Calculations on La<sub>6</sub>P<sub>2</sub>Te<sub>3</sub>S (space group No. 12) with r2SCAN+rVV10 yield an unscreened plasma frequency of 2.85 eV, a √⟨v_F²⟩ of 4.69 ×10⁵ m/s, a λ × ρ<sub>0</sub> of 29.9 ×10⁻¹⁶ Ω m², an ω<sub>p</sub>,min of 2.21 eV, a largest intraband plasma frequency of 3.20 eV and a figure of merit ρλ along the optimal transport axis of 25.0 ×10⁻¹⁶ Ω m².
With r²SCAN, we obtain for Ti<sub>3</sub>Au<sub>2</sub>Zn<sub>4</sub> (space group No. 12) an unscreened plasma frequency of 2.87 eV, a √⟨v_F²⟩ of 3.01 ×10⁵ m/s, a λ × ρ<sub>0</sub> of 19.5 ×10⁻¹⁶ Ω m², an ω<sub>p</sub>,min of 1.91 eV, a largest intraband plasma frequency of 4.02 eV and a figure of merit ρλ along the optimal transport axis of 10.7 ×10⁻¹⁶ Ω m².
With r²SCAN, we obtain for β′-CuZn an unscreened plasma frequency of 9.89 eV, a √⟨v_F²⟩ of 14.1 ×10⁵ m/s and a λ × ρ<sub>0</sub> of 7.13 ×10⁻¹⁶ Ω m².
Calculations on Y<sub>2</sub>Co<sub>2</sub>Al (space group No. 15) with r²SCAN yield an unscreened plasma frequency of 1.81 eV, a √⟨v_F²⟩ of 1.88 ×10⁵ m/s, a λ × ρ<sub>0</sub> of 30.6 ×10⁻¹⁶ Ω m², an ω<sub>p</sub>,min of 1.48 eV, a largest intraband plasma frequency of 2.19 eV and a figure of merit ρλ along the optimal transport axis of 22.2 ×10⁻¹⁶ Ω m².
Calculations on U<sub>2</sub>Co<sub>3</sub>Si (space group No. 194) with r²SCAN yield an unscreened plasma frequency of 2.92 eV, a √⟨v_F²⟩ of 2.41 ×10⁵ m/s, a λ × ρ<sub>0</sub> of 16.3 ×10⁻¹⁶ Ω m², an ω<sub>p</sub>,min of 2.25 eV, a largest intraband plasma frequency of 3.94 eV and a figure of merit ρλ along the optimal transport axis of 10.9 ×10⁻¹⁶ Ω m².
With r²SCAN, we obtain for Sr<sub>3</sub>Ca<sub>7</sub>Ga<sub>4</sub> (space group No. 12) an unscreened plasma frequency of 1.25 eV, a √⟨v_F²⟩ of 1.95 ×10⁵ m/s, a λ × ρ<sub>0</sub> of 67.8 ×10⁻¹⁶ Ω m², an ω<sub>p</sub>,min of 1.09 eV, a largest intraband plasma frequency of 1.34 eV and a figure of merit ρλ along the optimal transport axis of 60.6 ×10⁻¹⁶ Ω m².
Calculations on La<sub>4</sub>MgPd (space group No. 216) with r²SCAN yield an unscreened plasma frequency of 1.28 eV, a √⟨v_F²⟩ of 1.41 ×10⁵ m/s and a λ × ρ<sub>0</sub> of 45.9 ×10⁻¹⁶ Ω m².
Calculations on Sc<sub>2</sub>Ni<sub>9</sub>Sn (space group No. 123) with r²SCAN yield an unscreened plasma frequency of 2.81 eV, a √⟨v_F²⟩ of 2.20 ×10⁵ m/s, a λ × ρ<sub>0</sub> of 18.0 ×10⁻¹⁶ Ω m², an ω<sub>p</sub>,min of 2.40 eV, a largest intraband plasma frequency of 2.99 eV and a figure of merit ρλ along the optimal transport axis of 15.7 ×10⁻¹⁶ Ω m².
Calculations on Ca<sub>2</sub>Ni<sub>3</sub>Si<sub>2</sub> (space group No. 51) with r²SCAN yield an unscreened plasma frequency of 3.02 eV, a √⟨v_F²⟩ of 3.21 ×10⁵ m/s, a λ × ρ<sub>0</sub> of 18.9 ×10⁻¹⁶ Ω m², an ω<sub>p</sub>,min of 1.35 eV, a largest intraband plasma frequency of 4.12 eV and a figure of merit ρλ along the optimal transport axis of 11.1 ×10⁻¹⁶ Ω m².
Calculations on ScTiSb (space group I4/mmm) with r²SCAN yield an unscreened plasma frequency of 2.37 eV, a √⟨v_F²⟩ of 2.66 ×10⁵ m/s, a λ × ρ<sub>0</sub> of 24.6 ×10⁻¹⁶ Ω m², an ω<sub>p</sub>,min of 1.93 eV, a largest intraband plasma frequency of 2.57 eV and a figure of merit ρλ along the optimal transport axis of 21.1 ×10⁻¹⁶ Ω m².
Calculations on Y<sub>2</sub>Pd<sub>4</sub>InAl (space group No. 164) with r²SCAN yield an unscreened plasma frequency of 5.06 eV, a √⟨v_F²⟩ of 5.94 ×10⁵ m/s, a λ × ρ<sub>0</sub> of 12.3 ×10⁻¹⁶ Ω m², an ω<sub>p</sub>,min of 3.99 eV, a largest intraband plasma frequency of 5.51 eV and a figure of merit ρλ along the optimal transport axis of 10.5 ×10⁻¹⁶ Ω m².
Calculations on Zr<sub>6</sub>CoGa<sub>2</sub> (space group No. 189) with r²SCAN yield an unscreened plasma frequency of 3.61 eV, a √⟨v_F²⟩ of 3.19 ×10⁵ m/s, a λ × ρ<sub>0</sub> of 13.8 ×10⁻¹⁶ Ω m², an ω<sub>p</sub>,min of 2.22 eV, a largest intraband plasma frequency of 5.40 eV and a figure of merit ρλ along the optimal transport axis of 7.12 ×10⁻¹⁶ Ω m².
With r²SCAN, we obtain for Hf<sub>4</sub>C<sub>3</sub>S (space group No. 166) an unscreened plasma frequency of 3.44 eV, a √⟨v_F²⟩ of 5.24 ×10⁵ m/s, a λ × ρ<sub>0</sub> of 24.8 ×10⁻¹⁶ Ω m², an ω<sub>p</sub>,min of 1.91 eV, a largest intraband plasma frequency of 3.99 eV and a figure of merit ρλ along the optimal transport axis of 19.0 ×10⁻¹⁶ Ω m².
Calculations on Sr<sub>3</sub>Cu<sub>4</sub>Si<sub>2</sub> (space group No. 12) with r²SCAN yield an unscreened plasma frequency of 2.95 eV, a √⟨v_F²⟩ of 4.28 ×10⁵ m/s, a λ × ρ<sub>0</sub> of 26.5 ×10⁻¹⁶ Ω m², an ω<sub>p</sub>,min of 1.92 eV, a largest intraband plasma frequency of 4.10 eV and a figure of merit ρλ along the optimal transport axis of 15.8 ×10⁻¹⁶ Ω m².
Calculations on YMg<sub>2</sub>Co (space group No. 63) with r²SCAN yield an unscreened plasma frequency of 2.23 eV, a √⟨v_F²⟩ of 3.20 ×10⁵ m/s, a λ × ρ<sub>0</sub> of 33.5 ×10⁻¹⁶ Ω m², an ω<sub>p</sub>,min of 2.01 eV, a largest intraband plasma frequency of 2.39 eV and a figure of merit ρλ along the optimal transport axis of 30.4 ×10⁻¹⁶ Ω m².
With r²SCAN, we obtain for In<sub>5</sub>Ga<sub>2</sub> (space group No. 2) an unscreened plasma frequency of 7.08 eV, a √⟨v_F²⟩ of 11.1 ×10⁵ m/s, a λ × ρ<sub>0</sub> of 11.6 ×10⁻¹⁶ Ω m², an ω<sub>p</sub>,min of 6.40 eV, a largest intraband plasma frequency of 7.59 eV and a figure of merit ρλ along the optimal transport axis of 10.3 ×10⁻¹⁶ Ω m².
Calculations on Y4AuGa3 (space group Pmm2) with r²SCAN yield an unscreened plasma frequency of 2.70 eV, a √⟨v_F²⟩ of 3.40 ×10⁵ m/s, a λ × ρ<sub>0</sub> of 25.0 ×10⁻¹⁶ Ω m², an ω<sub>p</sub>,min of 1.44 eV, a largest intraband plasma frequency of 3.62 eV and a figure of merit ρλ along the optimal transport axis of 14.7 ×10⁻¹⁶ Ω m².
With r²SCAN, we obtain for Sr<sub>2</sub>Au<sub>7</sub>Ge (space group No. 115) an unscreened plasma frequency of 4.22 eV, a √⟨v_F²⟩ of 7.20 ×10⁵ m/s, a λ × ρ<sub>0</sub> of 21.0 ×10⁻¹⁶ Ω m², an ω<sub>p</sub>,min of 3.20 eV, a largest intraband plasma frequency of 4.64 eV and a figure of merit ρλ along the optimal transport axis of 17.4 ×10⁻¹⁶ Ω m².
With r2SCAN+U, we obtain for Bi<sub>2</sub>CoPd<sub>3</sub>O<sub>8</sub> (space group No. 2) an unscreened plasma frequency of 2.39 eV, a √⟨v_F²⟩ of 3.50 ×10⁵ m/s, a λ × ρ<sub>0</sub> of 42.9 ×10⁻¹⁶ Ω m², an ω<sub>p</sub>,min of 0.57 eV, a largest intraband plasma frequency of 4.02 eV and a figure of merit ρλ along the optimal transport axis of 17.2 ×10⁻¹⁶ Ω m².
Calculations on CrCo4Ni (space group P4/mmm) with r²SCAN yield an unscreened plasma frequency of 5.40 eV, a √⟨v_F²⟩ of 3.67 ×10⁵ m/s, a λ × ρ<sub>0</sub> of 6.97 ×10⁻¹⁶ Ω m², an ω<sub>p</sub>,min of 4.66 eV, a largest intraband plasma frequency of 5.74 eV and a figure of merit ρλ along the optimal transport axis of 6.09 ×10⁻¹⁶ Ω m².
Calculations on Hf<sub>3</sub>GeAs<sub>2</sub> (space group No. 71) with r²SCAN yield an unscreened plasma frequency of 5.49 eV, a √⟨v_F²⟩ of 7.68 ×10⁵ m/s, a λ × ρ<sub>0</sub> of 12.9 ×10⁻¹⁶ Ω m², an ω<sub>p</sub>,min of 5.25 eV, a largest intraband plasma frequency of 5.77 eV and a figure of merit ρλ along the optimal transport axis of 12.2 ×10⁻¹⁶ Ω m².
Calculations on MgAg2Ga5 (space group Pbam) with r²SCAN yield an unscreened plasma frequency of 7.06 eV, a √⟨v_F²⟩ of 10.4 ×10⁵ m/s, a λ × ρ<sub>0</sub> of 11.0 ×10⁻¹⁶ Ω m², an ω<sub>p</sub>,min of 6.29 eV, a largest intraband plasma frequency of 7.83 eV and a figure of merit ρλ along the optimal transport axis of 9.14 ×10⁻¹⁶ Ω m².
With r²SCAN, we obtain for Ni12Sn3Ge (space group P4/mmm) an unscreened plasma frequency of 1.75 eV, a √⟨v_F²⟩ of 1.88 ×10⁵ m/s, a λ × ρ<sub>0</sub> of 36.9 ×10⁻¹⁶ Ω m², an ω<sub>p</sub>,min of 1.49 eV, a largest intraband plasma frequency of 1.87 eV and a figure of merit ρλ along the optimal transport axis of 30.7 ×10⁻¹⁶ Ω m².
With r2SCAN+U, we obtain for Tl<sub>2</sub>Mn<sub>3</sub>O<sub>8</sub> (space group No. 12) an unscreened plasma frequency of 0.76 eV, a √⟨v_F²⟩ of 1.61 ×10⁵ m/s, a λ × ρ<sub>0</sub> of 157 ×10⁻¹⁶ Ω m², an ω<sub>p</sub>,min of 0.23 eV, a largest intraband plasma frequency of 1.01 eV and a figure of merit ρλ along the optimal transport axis of 92.6 ×10⁻¹⁶ Ω m².